DFT results

Within r2SCAN+rVV10, the reaction HfCp(OMe)3 → C8H13HfO3* + H* (by C-H scission; HfCp(OMe)3 = (cyclopentadienyl)trimethoxohafnium) at a full inhibitor layer of butanethiol (bound by BuSH → C4H9S* + ½ H2; 5.7 per nm²), less one molecule per cell, on Ru(0001) (clean surface) (1.57 nm² cell) (remark: an unconfirmed saddle) is found to have a Bader net atomic charge of the reacting C at the saddle point of 0.37 e and a Bader net atomic charge of the reacting H at the saddle point of -0.07 e.

The band of the symmetric Si-H stretch of SiH2 bonded to I and O (one mode per cell) at the reacting site after the step O-H* + SiH2I2 → O-SiH2I* + HI on α-cristobalite SiO2(101) slab bearing 4.9 single silanols (≡Si-OH) per square nanometer of surface (1.6 nm² cell) was studied in rev-vdW-DF2 (remark: the product may have lower forms), where its bond length averaged over the stretching bonds equals 1.483 Å.